{"formula": "fluorite-type CoSi2", "sg": "Fm-3m", "case": "+2% biaxial strain in the (001) plane, other dimensions held", "xc": "DFT-PBEsol", "density of states within about 0.2 eV of the Fermi level [states/eV per atom]": 0.360, "mean Fermi velocity [10⁵ m/s]": 7.220, "energy relative to the unstrained cell [meV/atom]": 12.60, "mean in-plane stress, positive in tension [GPa]": 7.627}
{"formula": "Mg₃N₂O₈", "sg": "P2₁/c, no. 14", "case": "[001] axis strained uniaxially by +2%", "xc": "PBE0@PBE", "calculated smallest direct gap [eV]": 7.867}
{"formula": "Cs₂InYBr₆", "sg": "Fm-3m, no. 225", "case": "constrained to the Cs₂NaYBr₆ lattice", "xc": "r2SCAN+SOC", "lowest optical phonon at the zone centre (negative if imaginary) [cm⁻¹]": -39.50}
{"formula": "zincblende BN", "xc": "DFT-HSE06", "calculated band gap [eV]": 5.80, "experimental value": "band gap 6.4 eV (zincblende, 300 K)"}
{"formula": "ZrCrCSi", "sg": "R3m", "case": "at 6 GPa", "xc": "DFT-PBE", "remark": "doubtful", "density of states within about 0.2 eV of the Fermi level [states/eV per atom]": 0.493}
{"formula": "TaNbRu2", "sg": "P4/mmm", "xc": "AM05", "remark": "without LO-TO splitting", "highest zone-center phonon [cm⁻¹]": 208}
{"formula": "NbW₃S₈", "sg": "Pmm2, no. 25", "xc": "rev-vdW-DF2", "volume [Å³ per atom]": 18.2}
{"formula": "Ba₂ZrTiO₆", "sg": "P4/mmm, no. 123", "case": "[110] axis strained uniaxially by +1.5%", "xc": "MACE-MPA-0 (machine-learned potential)", "volume [Å³ per atom]": 14.4}